First-principles data

1. tetragonal SrTiO$_3$(001) surface with SrO termination, bare to begin with, plus 7.4 adsorbed HF per nm², 1.21 nm² cell: r²SCAN+rVV10 (remark: a rebuilt layer, which a real surface needn't reach) mean Bader charge before the modification (surface Ti bonded to 1 F of the added atoms) 2.32 e, mean Bader charge after the modification (surface Ti bonded to 1 F of the added atoms) 2.33 e, mean length of the intact back bonds to O before the modification (surface Ti bonded to 1 F of the added atoms) 1.957 Å, mean length of the intact back bonds to O after the modification (surface Ti bonded to 1 F of the added atoms) 1.925 Å
2. bare anatase TiO$_2$(001) surface, etch step *Ti + *OH + HCl(g) → *Ti-Cl + H2O(g) (HCl turning OH into H2O; once the site has reacted with 1 HCl), 1.28 nm² cell: rev-vdW-DF2//r²SCAN+rVV10 (remark: not checked against measurements; a higher saddle may lie on the way; a lower path may exist; a spin crossing wasn't calculated; the path doesn't form the gaseous product; the saddle covers only a later part of the step; the surface is metastable, as it has a lower form) activation barrier (from the adsorbed state) 0.12 eV, transition-state energy (relative to the separated reactants) -0.16 eV
3. TiN (Fm-3m), ordered alloy with Nb on 1 of 8 Ti sites, neutral Ti7NbN8 cell of symmetry Fm-3m: DFT-PBEsol mean lattice constant a (of the host's cell) 4.229 Å
4. Zr at a Cu site of the [001] Σ5 (310) symmetric tilt grain boundary in θ-CuAl$_2$, one solute atom per 0.91 nm²: DFT-PBEsol (remark: not checked against measurements; a lower, rearranged form isn't counted; may depend strongly on the coverage) Rice-Wang change in the work of separation per solute atom (negative if embrittling) (solute at its most stable site on either fracture surface) -0.30 eV
5. hexagonal La$_2$O$_3$, Ni$_\text{La}$, charge +1, spin 2, about Cs symmetry, nucleus: Ni with 4 O at 1.86 to 1.93 Å, part of the defect and with the most spin: PBEsol on HSE06 geometries (remark: a lower, rearranged state exists) net spin on the atom (in its Voronoi cell) 1.871 electrons
6. bare θ-TaN(0001), ending in Ta, C atom (in C2H6Si; bonded to 3 H and Si, and to Ta of the surface) of reacted SiMe3Cl (split into C2H6Si (on Ta), CH3 (on Ta) and Cl (on Ta)), coverage 1.12 per nm²: PBEsol ΔSCF on r²SCAN+rVV10 geometries (remark: its lab check passed, but had no case like this; the surface is metastable, as it has a lower form; other products may be lower) core-level C 1s binding energy (from the Fermi level, calibrated to one measured line) 283.91 eV
7. parallel-plate capacitor of wurtzite-type Al$_{0.67}$Sc$_{0.33}$N(0001) with both Mo(110) plates grounded, 8 cation planes thick, ordered alloy with zigzag chains of the rarer cation, bcc Mo strained to fit the film, abrupt single-domain model, polarized from bottom to top, with one N vacancy in the layer of cation plane 4 from the bottom, one per 83 Å², neutral cell: r²SCAN+rVV10 (remark: not checked against measurements) distance from the emptied site to the nearest Sc (after relaxation) 2.08 Å, distance from the emptied site to the nearest Al (after relaxation) 1.93 Å
8. amorphous In-Ga-Zn oxide (In:Ga:Zn = 5:1:3), O atom (bonded to 2 In and 2 Zn; 3.48 Å from the defect) at interstitial H (charge -1; as a hydroxyl; nearest metals Ga at 2.3 Å, Zn at 2.4 Å, In at 2.7 Å, Zn at 2.8 Å and In at 2.9 Å): DFT-r2SCAN (remark: not checked against measurements; a learned potential made the glass; it may ionize in a larger cell; metals trap two of the electrons, and in HSE06 such forms are almost never as stable as charge +1; includes a lasting rearrangement of the glass; without the cell's charged background, about 0.2 eV higher per unit of positive charge; with the core hole its sign may differ) initial-state O 1s binding-energy shift (relative to its element's mean in the defect-free film) -0.31 eV, initial-state O 1s binding-energy shift (relative to the same atom without the defect) 0.00 eV